Simulation summary

Within DFT-r2SCAN, PbSn7O12 in P1 is found to have a mass per unit volume of 7.110 g/cm3, a nearest-neighbor distance averaged over all atoms of 2.094 Å, an a of 5.452 Å, a b-axis length of 7.437 Å, a unit cell dimension c of 7.795 Å and a mean interatomic distance between lead and its 6 nearest neighbouring atoms of 2.205 Å.
Within DFT-r2SCAN, AgTi2 in I4/mmm (uniaxial strain ε = -1.5% along [001]) is found to have a density of states N(E) averaged over approximately EF ± 0.2 eV of 0.525 states/eV per atom, an average vF of 3.952 10⁵ m/s, a strain energy of 0.410 meV/atom and a σ_uniaxial (tensile > 0) of -0.849 GPa.
Within BLYP, TiRh3 in Pm-3m (+1.5% uniaxial strain along [111]) is found to have a density of states N(E) averaged over approximately EF ± 0.2 eV of 1.031 states/eV per atom, an average vF of 3.752 10⁵ m/s, a strain energy of 3.398 meV/atom and a σ_uniaxial (tensile > 0) of 4.810 GPa.
NbSe2 in P63/mmc (on the lattice of CuSe2) was studied in DFT-r2SCAN, where its (ρλ)_c equals 11.31 10⁻¹⁶ Ω m².